amorphous indium-gallium oxide (1:2 In:Ga), 24 In atoms, no defects, quench #6 / DFT (r2SCAN) (remark: not checked against measurements; a learned potential made the glass) / standard deviation over atoms of the initial-state In 1s shift: 0.30 eV / lowest initial-state In 1s binding-energy shift (relative to their mean): -0.59 eV / highest initial-state In 1s binding-energy shift (relative to their mean): 0.63 eV
amorphous In-Ga-Zn oxide (In:Ga:Zn = 2:3:1), 24 In atoms, defect-free, quenched sample 4 / DFT (r2SCAN) (remark: not checked against measurements; a learned potential made the glass) / standard deviation over atoms of the initial-state In 1s shift: 0.19 eV / lowest initial-state In 1s binding-energy shift (relative to their mean): -0.33 eV / highest initial-state In 1s binding-energy shift (relative to their mean): 0.30 eV